formula, system, functional, remark, result
adsorbate-free Cu(111), "C atom (bonded to 3 H and C) of intact adsorbed EtSH, surface concentration Γ = 1.14 nm⁻²", RPBE ΔSCF on r2SCAN+rVV10 geometries, "its lab check passed, but had no case like this; the hole is probably overscreened in this small cell", carbon 1s electron binding energy below the Fermi level after calibration against a single experimental peak 285.15 eV
a-SiO2 (4.1 OH/nm²), "C atom (in C5H15N2Si; bonded to 3 H and N; one of 4 alike) of the adsorbed product of the step O-H* + SiMe2(NMe2)2 → O-SiMe(NMe2)2* + CH4, surface concentration Γ = 0.69 nm⁻²", r2SCAN ΔSCF on r2SCAN+rVV10 geometries, "its lab check passed, but had no case like this; one small patch, and a learned potential made the glass; the surface is metastable, as it has a lower form; the product may have lower forms", "C 1s core ionization energy (relative to the vacuum level of the surface with no adsorbate, calibrated using one experimental peak) 290.95 eV"
Ru(0001) with one hcp-bound O atom per four top-layer Ru atoms (2×2 periodicity), "C atom (bonded to H, 2 C and Ru; C-C 1.41 Å, C-Ru 2.25 Å; one of 6 alike) of intact adsorbed (benzene)(1,3-cyclohexadiene)ruthenium, surface concentration Γ = 0.99 nm⁻²", PBEsol ΔSCF on r2SCAN+rVV10 geometries, "its lab check passed, but had no case like this", carbon 1s electron binding energy below the Fermi level after calibration against a single experimental peak 285.00 eV
bare TiN (100) substrate, "C atom (bonded to H, C and S, and to Ti of the surface; one of 2 alike) of intact adsorbed thiophene, surface concentration Γ = 0.86 nm⁻²", RPBE ΔSCF on r2SCAN+rVV10 geometries, "its lab check passed, but had no case like this", carbon 1s electron binding energy below the Fermi level after calibration against a single experimental peak 284.20 eV